1. Mg5HgO6 [No. 38]: TPSS (remark: doubtful: it includes the strain energy of another functional's geometry) formation energy per atom -2.24 eV atom⁻¹